First-principles data

| Compound | Space group | expt. | Theory | Theoretical largest energy gap near the Fermi level [eV] | Theoretical highest occupied to lowest unoccupied eigenvalue gap [eV] |
|---|---|---|---|---|---|
| AlN | P42/mnm | AlN (2H, P63mc): band gap = 6.2 eV (300 K) | GW (G0W0@PBEsol) | 5.305 | 5.305 |